Computed values

Formula; Space group; Functional; Sr-site bond length averaged over the 5 nearest neighbours [Å]
NaSr2Fe2N3; Cc; r²SCAN; 2.727